Simulation summary

Crystal, Functional, Remark, Result
Pm-3m TiRu(100) on Fm-3m KCl(100), r²SCAN+rVV10 with HSE06 band edges, this method failed a lab check: a barrier's change between two metals on one substrate, n-type barrier height 1.37 eV; p-type barrier height 5.22 eV
HfSi on Ge(111), r²SCAN with HSE06 band edges, -, n-type barrier height 0.273 eV; p-type barrier height 0.380 eV
"GeSe(100) on CdZnTe2(100) [zincblende (110)], fit 2", r²SCAN+rVV10, -, interface separation energy 0.272 J/m2; shortest nearest-neighbour distance across the interface 3.25 Å; interface dipole (ID) 0.136 eV
TiAl3(112) on ferroelectric orthorhombic HfO2(210), r²SCAN+rVV10, this method failed a lab check: work of separation, interface separation energy 1.67 J/m2
Au(111) on KH(100), r²SCAN+rVV10, this method failed a lab check: work of separation, interface separation energy 0.744 J/m2
"InxGa1−xAs (x = 0.75)/AlAs1−xSbx (x = 0.5625), pseudomorphic on InP(001)", HSE06+SOC, -, conduction-band offset (AlAs0.4375Sb0.5625 minus In0.75Ga0.25As) 1.02 eV; valence-band offset (In0.75Ga0.25As minus AlAs0.4375Sb0.5625) 0.00666 eV; calculated band gap of In0.75Ga0.25As 0.448 eV; calculated band gap of AlAs0.4375Sb0.5625 1.48 eV
"KPrS2(10-11) on Bi2Te2Se(0001), fit 2", r²SCAN+rVV10, -, interface separation energy 0.220 J/m2; shortest nearest-neighbour distance across the interface 3.24 Å; interface dipole (ID) -0.723 eV
Ti on Cd2SeTe(110), r²SCAN with HSE06 band edges, this method failed a lab check: a barrier's change between two contacts on one III–V crystal; this method failed a lab check: a barrier's change between two nitrides or other such compounds on Si or Ge, n-type barrier height -0.458 eV; p-type barrier height 1.55 eV
Ni(111)–monoclinic tungsten trioxide-type WO3(−101) interface, r²SCAN+rVV10, this method failed a lab check: a work of adhesion's change between two substrates, work of interfacial separation per unit area 0.960 J/m2; adhesion work (no more than twice the surface energy of the metal) 0.962 J/m2; equilibrium contact angle 128 °
In(101) on cubic CdS(110), r²SCAN+rVV10, this method failed a lab check: work of separation, interface separation energy 0.579 J/m2
monoclinic BiVO4(010) on BaTiF6(10-10), r²SCAN+rVV10, -, interface separation energy 0.493 J/m2; shortest nearest-neighbour distance across the interface 2.54 Å; interface dipole (ID) 0.274 eV
"AlAs/InxAl1−xAs (x = 0.8125), pseudomorphic on In0.4375Ga0.5625As(001)", HSE06+SOC, -, conduction-band offset (In0.8125Al0.1875As minus AlAs) -0.516 eV; valence-band offset (AlAs minus In0.8125Al0.1875As) -0.432 eV; calculated band gap of AlAs 1.71 eV; calculated band gap of In0.8125Al0.1875As 0.761 eV
YSb(100)/In4Se3(010) Schottky contact, r²SCAN+rVV10 with HSE06 band edges, this method failed a lab check: a barrier's change between two metals on one substrate, n-type barrier height 0.238 eV; p-type barrier height 0.385 eV
Fm-3m LaSe(100) on I-4 BPO4(100), r²SCAN+rVV10 with HSE06 band edges, this method failed a lab check: a barrier's change between two metals on one substrate, n-type barrier height 2.80 eV; p-type barrier height 6.84 eV
Ca(111)–fluorite-type CaF2(111) interface, r²SCAN+rVV10, this method failed a lab check: a work of adhesion's change between two substrates, work of interfacial separation per unit area 0.620 J/m2; adhesion work (no more than twice the surface energy of the metal) 0.623 J/m2; equilibrium contact angle 83.8 °
Ba3Nb2O8(01-12)/Ag2O(110) stack, r²SCAN+rVV10 with HSE06 band edges, -, valence-band offset (Ba3Nb2O8 minus Ag2O) -1.67 eV; conduction-band offset (Ba3Nb2O8 minus Ag2O) 3.49 eV